Calculated properties

Crystal	Case	Functional	Remark	Energy of the final state relative to the neutral dangling bond alone and H2 in the gas [eV]
near-interface Si dangling bond backed by three C, SiO₂ on the polar faces of 4H-SiC, model 2	0.7 Å into the 4H-SiC from interface 1, the Si face, (0001), of 4H-SiC against SiO2, total charge 0, reaction: Si• + H2 → Si-H + H	r²SCAN+rVV10	one path at one site in one model; the end is hardly a minimum; the same calculation in HSE06 missed its lab check	0.94